Simulation summary

1. ordered ZnS0.5Se0.25Te0.25 [Pm]: HSE06 calculated VBM–CBM gap 1.66 eV